## AuSb in Fm-3m
DFT-r2SCAN results
formation energy per atom: 0.0 eV per atom

## Cs3IBr in P21/m
r2SCAN+rVV10 results
formation energy per atom: -1.5 eV per atom

## KLiS3Ti in C2/c
DFT-r2SCAN results
formation energy per atom: -1.6 eV per atom

## C15H14BrN3O2S in P-1
r2SCAN+rVV10 results
formation energy per atom: -0.1 eV per atom

## Ga5HfIr in P4/mmm
DFT-r2SCAN results
formation energy per atom: -0.4 eV per atom

## DyPo in Fm-3m
r2SCAN+rVV10 results
formation energy per atom: -1.1 eV per atom

## Bi3MgO8Zn2 in P-1
DFT-r2SCAN results
formation energy per atom: -1.5 eV per atom

## CuNa2Se2 in Cmc21
DFT-r2SCAN results
formation energy per atom: -0.8 eV per atom